{"compound": "Pb₃ZnSe₄", "space_group": "P4̄3m, No. 215", "method": "mBJ", "threshold energy for strong absorption (10 per micrometer) [eV]": 2.374, "spectral reflectance at 589 nm [%]": 26.24, "refractive index n (λ = 589 nm)": 3.100, "absorption index k at 589 nm": 0.015, "refractive index n (λ = 193 nm)": 1.308, "absorption index k at 193 nm": 1.547}
{"compound": "CsIF₆", "space_group": "R3̄m, No. 166", "method": "HSE06", "remark": "doubtful: two programs disagree under PBEsol", "threshold energy for strong absorption (10 per micrometer) [eV]": 5.294, "refractive index n (λ = 193 nm)": 0.670, "absorption index k at 193 nm": 0.007}
{"compound": "Ag₃CuS₂", "space_group": "I4₁/a, No. 88", "system": "biaxially strained by +1.6% in the (001) plane", "method": "PBEsol", "threshold energy for strong absorption (10 per micrometer) [eV]": 1.722, "spectral reflectance at 589 nm [%]": 41.17, "refractive index n (λ = 589 nm)": 4.173, "refractive index n (λ = 193 nm)": 1.719, "absorption index k at 193 nm": 1.729}
{"compound": "RbAgC₂", "space_group": "P4₂/mmc, No. 131", "method": "HSE06", "threshold energy for strong absorption (10 per micrometer) [eV]": 4.195, "spectral reflectance at 589 nm [%]": 7.694, "refractive index n (λ = 589 nm)": 1.768, "absorption index k at 589 nm": 0.000, "refractive index n (λ = 193 nm)": 1.403, "absorption index k at 193 nm": 0.547}
{"compound": "Ba₂ScBiSn₂O₉", "space_group": "Cmmm, No. 65", "method": "r2SCAN", "threshold energy for strong absorption (10 per micrometer) [eV]": 3.294, "spectral reflectance at 589 nm [%]": 17.06, "refractive index n (λ = 589 nm)": 2.407, "absorption index k at 589 nm": 0.000, "refractive index n (λ = 193 nm)": 1.965, "absorption index k at 193 nm": 0.679}
{"compound": "YbFCl", "space_group": "P4/nmm, No. 129", "method": "TASK", "threshold energy for strong absorption (10 per micrometer) [eV]": 9.360, "spectral reflectance at 589 nm [%]": 6.254, "refractive index n (λ = 589 nm)": 1.667, "absorption index k at 589 nm": 0.000, "refractive index n (λ = 193 nm)": 1.820, "absorption index k at 193 nm": 0.000}
{"compound": "Pb₅GeO₈", "space_group": "P1̄, No. 2", "method": "HSE06", "threshold energy for strong absorption (10 per micrometer) [eV]": 3.539, "spectral reflectance at 589 nm [%]": 17.95, "refractive index n (λ = 589 nm)": 2.470, "absorption index k at 589 nm": 0.000, "refractive index n (λ = 193 nm)": 1.974, "absorption index k at 193 nm": 1.457}
{"compound": "SiSe2", "space_group": "Ibam", "system": "at 4 GPa", "method": "HSE06+D3", "threshold energy for strong absorption (10 per micrometer) [eV]": 3.851, "spectral reflectance at 589 nm [%]": 19.32, "refractive index n (λ = 589 nm)": 2.569, "absorption index k at 589 nm": 0.000, "refractive index n (λ = 193 nm)": 2.953, "absorption index k at 193 nm": 1.634}
{"compound": "HgSiS", "space_group": "P3m1, No. 156", "method": "v2-sregTM", "threshold energy for strong absorption (10 per micrometer) [eV]": 1.047, "spectral reflectance at 589 nm [%]": 43.49, "refractive index n (λ = 589 nm)": 3.301, "absorption index k at 589 nm": 2.206, "refractive index n (λ = 193 nm)": 1.694, "absorption index k at 193 nm": 2.010}
{"compound": "Al2TaNbO8", "space_group": "P2", "method": "DD-RSH-CAM", "threshold energy for strong absorption (10 per micrometer) [eV]": 6.364, "spectral reflectance at 589 nm [%]": 11.38, "refractive index n (λ = 589 nm)": 2.018, "absorption index k at 589 nm": 0.000, "refractive index n (λ = 193 nm)": 2.876, "absorption index k at 193 nm": 0.208}
{"compound": "Rb₃IrH₆", "space_group": "Fm3̄m, No. 225", "system": "3 GPa", "method": "mBJ", "threshold energy for strong absorption (10 per micrometer) [eV]": 5.789, "spectral reflectance at 589 nm [%]": 8.256, "refractive index n (λ = 589 nm)": 1.806, "absorption index k at 589 nm": 0.000, "refractive index n (λ = 193 nm)": 2.837, "absorption index k at 193 nm": 1.157}
{"compound": "MgGeS₃", "space_group": "Pnma, No. 62", "method": "LAK", "threshold energy for strong absorption (10 per micrometer) [eV]": 1.641, "spectral reflectance at 589 nm [%]": 34.34, "refractive index n (λ = 589 nm)": 3.417, "absorption index k at 589 nm": 1.144, "refractive index n (λ = 193 nm)": 2.465, "absorption index k at 193 nm": 1.950}